Calculated properties

Calculations on Zn on In's site in bixbyite In2O3 (Ia-3) (charge 0, spin 1/2, on the In site with 6 O at a mean 2.19 Å, about C2 symmetry, nucleus: In with 6 O at 2.12 to 2.24 Å, 2.24 Å from the atom with the most spin, mean of 2 alike) with PBEsol on HSE06 geometries (remark: a lower, rearranged state exists; the isotropic part lacks core polarization) yield an isotropic hyperfine coupling constant a_iso for ¹¹⁵In of -55.1 MHz and an anisotropic ¹¹⁵In hyperfine interaction constant b (A∥ = a + 2b) of -0.56 MHz.
Calculations on gallium-site iridium in monoclinic InGaZnO4 (P2/m) (Ga and Zn ordered in rows, charge +3, spin 1/2, about Cs symmetry, nucleus: In with 6 O at 2.15 to 2.33 Å, 3.73 Å from the atom with the most spin) with DFT-HSE06 (remark: the isotropic part lacks core polarization) yield an isotropic hyperfine coupling constant a_iso for ¹¹⁵In of -8.02 MHz and an anisotropic ¹¹⁵In hyperfine interaction constant b (A∥ = a + 2b) of -0.15 MHz.